Task: estimate the scalar-relativistic r2SCAN result for the carbon–tellurium neutral-atom pair in isolation (classical trajectories on the repulsive branch of the lowest potential curve found, C impinging on stationary Te, laboratory impact energy) (remark: not checked against measurements).
Answer: nuclear stopping cross-section εn at an incident energy of 109 eV 51.3 eV Å², nuclear stopping cross-section εn at an incident energy of 328 eV 86.3 eV Å², nuclear stopping cross-section εn at an incident energy of 1094 eV 136 eV Å² and nuclear stopping cross-section εn at an incident energy of 3282 eV 176 eV Å²